hybrid DFT (HSE06) run on AlHfNbO6 (space group P42nm), (100) surface, 4.7 Å film finished: surface formation energy = 1.07 J m-2
MACE-MPA-0 (machine-learned potential) run on (11-20) Na2ScO6I surface (space group #148), 11.0 Å film finished: surface formation energy = 1.13 J m-2
r2SCAN+rVV10 run on (11-20) Sc4Cu2ZnAl surface (space group #166), 7.0 Å film finished: surface formation energy = 1.56 J m-2
HISS run on (010) Ti2HgBr4 surface (space group #12), 3.4 Å film (remark: doubtful: it includes the strain energy of another functional's geometry) finished: surface formation energy = 0.15 J m-2
DFT (PBEsol) run on Ca5ZnIn4 (space group P4/mmm), (110) surface, 8.0 Å film (remark: doubtful: the cells may differ in a second way, such as a distortion that only some of them made, so their differences needn't come from the stated change) finished: surface formation energy = 0.75 J m-2
PET-OMat-S (machine-learned potential) run on (010) zinc tungstate surface (space group #14), 9.3 Å film finished: surface formation energy = 0.32 J m-2
DFT (r2SCAN) run on BaSr4Ca8 (space group C2/m), (110) surface, 15.5 Å film finished: surface formation energy = 0.51 J m-2
hybrid DFT (HSE06) run on (100) SrLa7 surface (space group #71), 9.2 Å film (remark: doubtful: it includes the strain energy of another functional's geometry) finished: surface formation energy = 0.74 J m-2
LDA (VWN) run on Y2ZnIn (space group P4/mmm), (110) surface, 12.7 Å film (remark: doubtful: it includes the strain energy of another functional's geometry) finished: surface formation energy = 1.22 J m-2
hybrid DFT (HSE06) run on (010) V2Se3 surface (space group #11), 8.2 Å film (remark: doubtful: it includes the strain energy of another functional's geometry) finished: surface formation energy = 0.70 J m-2
DFT (r2SCAN) run on LaNi2SbN (space group Cmcm), (100) surface, 5.6 Å film finished: surface formation energy = 1.42 J m-2
PET-MAD-S 1.6 (machine-learned potential) run on (100) LaInOSe2 surface (space group #129), 6.1 Å film finished: surface formation energy = 0.69 J m-2
DFT (PBEsol) run on GaAlCl4 (space group P21/c), (001) surface, 4.7 Å film finished: surface formation energy = 0.03 J m-2
DFT (r2SCAN) run on (010) K2HgCl4 surface (space group #12), 6.2 Å film finished: surface formation energy = 0.22 J m-2
DFT (PBEsol) run on (001) scheelite YLF surface, 8.0 Å film finished: surface formation energy = 0.71 J m-2
AM05 run on (001) Pd2AsSe surface (space group #14), 14.2 Å film (remark: doubtful: it includes the strain energy of another functional's geometry) finished: surface formation energy = 0.95 J m-2
PET-MAD-S 1.6 (machine-learned potential) run on (001) TiAl8 surface (space group #139), 3.9 Å film finished: surface formation energy = 1.26 J m-2
DFT-LDA run on (110) TiMoN surface (space group #109), 5.9 Å film (remark: doubtful: it includes the strain energy of another functional's geometry) finished: surface formation energy = 3.04 J m-2
hybrid DFT (HSE06) run on YAu2 (space group I4/mmm), (001) surface, 4.5 Å film (remark: doubtful: it includes the strain energy of another functional's geometry) finished: surface formation energy = 1.13 J m-2
PET-OMAD-S (machine-learned potential) run on (10-10) Ag3AuSe2 surface (space group #155), 4.2 Å film finished: surface formation energy = 0.22 J m-2
PET-OMAD-S (machine-learned potential) run on (11-20) ordered BaZnSi0.5Sn0.5 surface (space group #187), 6.7 Å film finished: surface formation energy = 0.72 J m-2
PET-MAD-S 1.6 (machine-learned potential) run on Ir3Pt (space group I4/mmm), (100) surface, 5.8 Å film finished: surface formation energy = 2.67 J m-2
r2SCAN+SOC run on (001) TlCO2H surface (space group #52), 11.7 Å film (remark: doubtful: it includes the strain energy of another functional's geometry) finished: surface formation energy = 0.24 J m-2
PET-OMat-S (machine-learned potential) run on (10-11) RhPt2Al4 surface (space group #166), 10.8 Å film finished: surface formation energy = 1.53 J m-2
DFT (PBEsol) run on (100) YNbAsO surface (space group #129), 7.9 Å film finished: surface formation energy = 1.66 J m-2
DFT (r2SCAN) run on Fe6Co (space group I4/mmm), (101) surface, 8.3 Å film finished: surface formation energy = 2.64 J m-2
DFT (PBEsol) run on (010) ordered In0.5Ga0.5BAs2 surface (space group #1), 5.5 Å film finished: surface formation energy = 0.71 J m-2
DFT (r2SCAN) run on (001) IrSiTe surface (space group #14), 14.5 Å film finished: surface formation energy = 1.17 J m-2
hybrid DFT (HSE06) run on (100) Co3NiSiGe surface (space group #31), 7.4 Å film (remark: doubtful: it includes the strain energy of another functional's geometry) finished: surface formation energy = 1.41 J m-2
DFT (r2SCAN) run on (100) ordered Sr0.7Ca0.3 surface (space group #2), 11.1 Å film finished: surface formation energy = 0.46 J m-2
DFT-LDA run on (001) lanthanum scandate surface (space group #11), 6.4 Å film (remark: doubtful: it includes the strain energy of another functional's geometry) finished: surface formation energy = 0.69 J m-2
r2SCAN+D4 run on (111) antifluorite potassium polonide surface, 9.6 Å film (remark: doubtful: it includes the strain energy of another functional's geometry) finished: surface formation energy = 0.16 J m-2